Simulation summary

Calculations on a free-standing (-111) film of 6 cation layers cut from monoclinic (P21/c) ZrO2 (bare, doped with 1 Hf for Zr per 44 Å² cell, dopants in the outermost cation layer) with r²SCAN+rVV10 (remark: this method missed its lab check) yield a segregation energy from the film's middle (negative if favorable) of 0.074 eV per Hf.